Simulation summary

Compound	Space group	Method	Formation energy [eV atom⁻¹]
Y2CBr2	R-3m	HSE06+D3(BJ)	-1.7